HSE06 (partly with r2SCAN force constants) + T-matrix and Boltzmann transport run on m-HfO2, nitrogen substituting for oxygen, threefold-coordinated O site, charge state +4, 1 unpaired electron, N relaxed off-site into an interstitial–vacancy-like geometry, free-carrier scattering excluded, averaged over directions (remark: the same calculation in r2SCAN missed its lab check on dopants that give free carriers; the defect's scattering is probably a little low; leaves out scattering by the defect's spin or reorientation; the host's anharmonic force constants fit less well than usual) finished: threshold defect concentration (lowering the lattice thermal conductivity at 300 K by 10%) = 2.5e+19 cm⁻³, threshold defect concentration (lowering the lattice thermal conductivity at 300 K by 50%) = 3.7e+20 cm⁻³
r2SCAN run on In-doped Σ7(111) twist grain boundary in fcc Cu, one impurity atom per 1.16 nm² (remark: only its sign was checked against measurements) finished: Rice-Wang change in the work of separation per solute atom (negative if embrittling) (solute at its most stable site on either fracture surface) = -0.99 eV, change in the work of separation per area (solute at its most stable site on either fracture surface) = -0.14 J/m²